Computed values

AlLaOPt [P4/nmm] / PBEsol / density 8.34 g/cm³ / energy above competing phases 182 meV/atom / states at Fermi level 0.29 per eV per atom